According to DFT-r2SCAN, the half-Heusler TiPdSn (100) surface has a surface energy of 1.69 J/m².
At the r2SCAN+rVV10 level, the La$_{3}$PtSn (100) surface [Pnma, no. 62] shows a surface energy of 0.92 J/m².
According to r2SCAN+rVV10, the HfTi$_{2}$Ge (010) surface [Cmcm, no. 63] has a surface energy of 2.15 J/m².
According to DFT-r2SCAN, the Sr$_{24}$CrHf$_{5}$O$_{36}$ (210) surface [P$\bar{3}$, no. 147] has a surface energy of 0.86 J/m².
According to DFT-r2SCAN, the (001) surface of Zr6O2N [Pnnm] has a surface energy of 1.82 J/m².
At the DFT-r2SCAN level, the ordered Ga$_{0.25}$Al$_{0.75}$As (100) surface [P$\bar{4}$3m, no. 215] shows a surface energy of 1.22 J/m².
At the DFT-r2SCAN level, the HoGa (211) surface [Pm$\bar{3}$m, no. 221] shows a surface energy of 1.19 J/m².
According to DFT-r2SCAN, the Pd$_{3}$B (031) surface [Pnma, no. 62] has a surface energy of 1.50 J/m².
According to DFT-r2SCAN, the (213) surface of Ta5GeSi2 [I4/mcm] has a surface energy of 2.38 J/m².
At the DFT-PBEsol level, the (201) surface of Ni5B2 [C2/c] (no spin) shows a surface energy of 2.78 J/m².
According to DFT-r2SCAN, the Ni$_{9}$Ge$_{4}$B$_{2}$ (110) surface [I$\bar{4}$2m, no. 121] (ISPIN = 1) has a surface energy of 1.38 J/m².
At the DFT-r2SCAN level, the (111) surface of HfZn2Al [P4/mmm] shows a surface energy of 1.89 J/m².
At the DFT-r2SCAN level, the (211) surface of SrPd4Si2 [P42/mnm] shows a surface energy of 1.11 J/m².
According to DFT-r2SCAN, the (100) surface of Sr8Pd23TaO32 [Imm2] has a surface energy of 1.56 J/m².
At the DFT-r2SCAN level, the half-Heusler titanium cobalt antimonide (331) surface (ISPIN = 1) (remark: may be polar) shows a surface energy of 2.08 J/m².
At the DFT-r2SCAN level, the (10$\bar{1}$) surface plane of Cu$_{3}$O$_{2}$(BO$_{3}$) [P2$_{1}$/c, no. 14] shows a surface energy of 0.73 J/m².
According to DFT-r2SCAN, the (011) surface of Sc4ZnS2 [Cmcm] has a surface energy of 1.22 J/m².
According to DFT-PBEsol, the Sn$_{5}$Se$_{7}$ (201) surface [C2/m, no. 12] has a surface energy of 0.21 J/m².
At the DFT-PBEsol level, the Zr$_{6}$Rh$_{7}$Ga$_{16}$ (331) surface [Fm$\bar{3}$m, no. 225] shows a surface energy of 1.67 J/m².
At the DFT-r2SCAN level, the ThHfNb$_{2}$C$_{4}$ (111) surface [P2/m, no. 10] shows a surface energy of 1.09 J/m².
According to r2SCAN+rVV10, the Sr$_{3}$La(CN$_{2}$)$_{2}$F$_{5}$ (110) surface [Cm, no. 8] has a surface energy of 0.87 J/m².
At the DFT-r2SCAN level, the Nb$_{2}$Ru$_{3}$Ge$_{2}$ (0001) surface [R3m, no. 160] (remark: may be polar) shows a surface energy of 1.81 J/m².
At the DFT-r2SCAN level, the (001) surface plane of thallium tetracyanoborate (TlBC$_{4}$N$_{4}$) [I4$_{1}$/a, no. 88] shows a surface energy of 0.13 J/m².
According to DFT-r2SCAN, the (001) surface of RhSb [Pnma] has a surface energy of 1.02 J/m².
According to DFT-r2SCAN, the InGaAsP (01$\bar{1}$5) surface [R3m, no. 160] has a surface energy of 0.78 J/m².
According to DFT-r2SCAN, the W$_{2}$Mo (117) surface [Fmmm, no. 69] has a surface energy of 3.56 J/m².
At the DFT-r2SCAN level, the Pt$_{6}$ZnSb (110) surface [Fm$\bar{3}$m, no. 225] shows a surface energy of 1.53 J/m².
At the DFT-r2SCAN level, the Ca$_{3}$Zn$_{3}$Ga$_{2}$ (001) surface [Cmcm, no. 63] shows a surface energy of 0.76 J/m².
At the DFT-r2SCAN level, the La$_{2}$IrPd$_{3}$Ge$_{4}$ (100) surface [P4mm, no. 99] shows a surface energy of 1.22 J/m².
According to DFT-r2SCAN, the Ti$_{2}$TaTl (010) surface [Cmcm, no. 63] has a surface energy of 1.74 J/m².
At the r2SCAN+rVV10 level, the cubic strontium titanium oxide (211) surface shows a surface energy of 1.47 J/m².
According to r2SCAN+rVV10, the Ag$_{3}$InI$_{6}$ (20$\bar{1}$) surface [C2, no. 5] has a surface energy of 0.23 J/m².